Simulation summary

crystal	space group	system	functional	remark	substitution energy E_sub [eV]
Co8NbTi3	Cm	substitutional tantalum impurity at the titanium site (TaTi) (next to 12 Co and 4 Ti), 1 of 9 replaced	DFT-HSE06	doubtful: it includes the strain energy of another functional's geometry	0.1
anti-CdI2-type tantalum hemicarbide	-	substitutional gallium impurity at the tantalum site (GaTa), 1 of 18 replaced	optPBE-vdW	-	2.7
HfRhScZn	F-43m	substitutional iron impurity at the rhodium site (FeRh), 1 of 8 replaced	SevenNet-l3i5 (machine-learned potential)	-	1.3
stannite-type Cu2GeTe4Zn	-	substitutional arsenic impurity at the zinc site (AsZn), 1 of 4 replaced	SCAN+rVV10	doubtful: it includes the strain energy of another functional's geometry	2.0
manganese monoboride (MnB)	I4_1/amd	substitutional titanium impurity at the manganese site (TiMn), 1 of 16 replaced	DFT-HSE06	doubtful: it includes the strain energy of another functional's geometry	-1.2
ordered Hf0.75Ti0.25S2	P2	substitutional lutetium impurity at the hafnium site (LuHf) (site 2 of 3), 1 of 6 replaced	DFT-r2SCAN	-	0.3
RhV7	Im-3m	substitutional iron impurity at the rhodium site (Fe_Rh), 1 of 4 replaced	PET-OMat-S (machine-learned potential)	-	0.7
GaLiO6Si2 clinopyroxene	C2/c	substitutional germanium impurity at the silicon site (GeSi), 1 of 8 replaced	AM05	doubtful: it includes the strain energy of another functional's geometry	3.9
alpha-lead monoxide	-	substitutional arsenic impurity at the lead site (AsPb), 1 of 16 replaced	DFT-HSE06	doubtful: it includes the strain energy of another functional's geometry	1.4
Mg2Pd9Ti	P4/mmm	substitutional scandium impurity at the titanium site (ScTi), 1 of 4 replaced	SevenNet-0 (machine-learned potential)	-	-0.6
keithconnite (Pd20Te7)	-	substitutional gold impurity at the palladium site (AuPd) (site 3 of 4), 1 of 20 replaced	SG4	doubtful: it includes the strain energy of another functional's geometry	0.5
CuBC4N4	P-43m	Br substituting for Cu, 1 in 4	optB88-vdW	doubtful: it includes the strain energy of another functional's geometry	2.8
CrIr	P-6m2	Rh substituting for Ir, 1 in 18	DFT-r2SCAN	-	0.3
Al4AuCa2Pd3	P-4m2	substitutional zirconium impurity at the calcium site (ZrCa), 1 of 8 replaced	TM	doubtful: it includes the strain energy of another functional's geometry	0.3
As2In7Sb5	C2/m	substitutional tin impurity at the arsenic site (SnAs), 1 of 6 replaced	DFT-PBEsol	doubtful: it relaxed to a cell whose proportions differ from the given one's by over 8%	0.4
hafnium pentatelluride (HfTe5)	Cmcm	substitutional bismuth impurity at the hafnium site (BiHf), 1 of 6 replaced	DFT-PBEsol	doubtful: it includes the strain energy of another functional's geometry	3.7
AlB2-type tantalum diboride	P6/mmm	substitutional oxygen impurity at the boron site (OB), 1 of 16 replaced	rMS-RPBEl	doubtful: it includes the strain energy of another functional's geometry	1.4
Au2In2Sn	P-3m1	substitutional copper impurity at the gold site (CuAu), 1 of 12 replaced	DFT-r2SCAN	-	0.7
BaLiP	P-6m2	substitutional lanthanum impurity at the barium site (LaBa), 1 of 8 replaced	DFT-HSE06	doubtful: it includes the strain energy of another functional's geometry	0.1
Ge9SiSn2	Cm	substitutional lead impurity at the tin site (PbSn) (next to 4 Ge), 1 of 4 replaced	DFT-PBEsol	doubtful: it relaxed to a cell whose proportions differ from the given one's by over 8%	0.7
BiNi6Sn7	Pm	substitutional lead impurity at the tin site (PbSn) (site 5 of 7), 1 of 14 replaced	DFT-PBEsol	-	0.7
Al2CMo3	P4_132	substitutional iron impurity at the molybdenum site (FeMo), 1 of 12 replaced	DFT-r2SCAN	-	0.4
O6PtRa2Sc	Fm-3m	substitutional sulfur impurity at the oxygen site (SO), 1 of 24 replaced	OFR2	doubtful: it includes the strain energy of another functional's geometry	3.1
GaAlNAs	P2221	Se substituting for As, 1 in 8	DFT-PBEsol	-	-0.9